Computed values

We ran DFT (PBEsol) on KBiO2 (C2/c) (+3% biaxial strain in the (010) plane, other dimensions held) and found that its calculated smallest direct gap is 1.736 eV.